Simulation summary

When Mg_Ga–Ca_Ga in wurtzite GaN (space group P6_3mc) (energetically preferred configuration in each charge state) is calculated with HSE06 (remark: the pair may not be bound; not checked against measurements), the charge-state transition level (−/2−) referenced to the VBM is 1.31 eV, the pressure coefficient of ε(-1/-2) − E_V is 5 meV/GPa and the linear pressure coefficient of E_CBM − ε(-1/-2) is 34 meV/GPa. When Mo interstitial in a-Zn2SiO4 (mean of per-cell minimum-energy sites) is calculated with PBEsol on r2SCAN geometries (remark: not checked against measurements; a learned potential made the glass; charge or spin leaves the guest in some cells; an electronic state is unsure; this method may prefer other sites; inside a band), the charge-state transition level (+/0) referenced to the VBM is 2.40 eV. We ran dielectric-dependent range-separated hybrid r2SCAN on an adsorbed Ni atom on free-standing monolayer 2H-MoS2 under 2% biaxial compressive strain (remark: a charge is only barely stable; such values missed their lab check) and found that its charge-state transition level (0/−) referenced to the VBM is 2.89 eV, its charge-state transition level (0/−) under the CBM is 0.12 eV and its CTL (0/-1) w.r.t. vacuum is -3.69 eV. When N on O's site in Aurivillius-phase SrBi2Ta2O9 (space group Cmc21) (on the 8b site with 1 Ta neighbours at a mean 1.89 Å) is calculated with r2SCAN with HSE06 band edges (remark: an unsure finite-size correction; the host's gap is unsure; this method missed its lab check), the charge-state transition level (5+/3+) referenced to the VBM is 1.87 eV and the charge-state transition level (5+/3+) under the CBM is 1.89 eV. We ran r2SCAN+rVV10 with HSE06 band edges on Ni_i in ordered GeSe0.25S0.75 (space group P-1) (ordered alloy) (remark: a lower state may be missing; less sure for a partly filled d or f shell) and found that its charge-state transition level (+/0) referenced to the VBM is 0.53 eV and its charge-state transition level (+/0) under the CBM is 1.08 eV. We ran HSE06 on P on C's site next to Ti on Si's site in 4H-SiC (space group P63mc) (in its lowest form at each charge) (remark: not checked against measurements) and found that its charge-state transition level (+/0) referenced to the VBM is 2.37 eV, its pressure coefficient of ε(+1/0) − E_V is 10 meV/GPa and its linear pressure coefficient of E_CBM − ε(+1/0) is -8 meV/GPa. We ran r2SCAN+rVV10 + SOC on Si_W+V_Se defect complex in free-standing 2H-WSe2 single layer (remark: such values missed their lab check) and found that its charge-state transition level (−/2−) referenced to the VBM is 2.05 eV, its charge-state transition level (−/2−) under the CBM is -0.64 eV and its CTL (-1/-2) w.r.t. vacuum is -3.04 eV. We ran r2SCAN on S_N–Ga_Al in wurtzite AlN (space group P6_3mc) (energetically preferred configuration in each charge state) (remark: not checked against measurements) and found that its charge-state transition level (0/−) referenced to the VBM is 4.68 eV, its pressure coefficient of ε(0/-1) − E_V is 22 meV/GPa and its linear pressure coefficient of E_CBM − ε(0/-1) is 21 meV/GPa.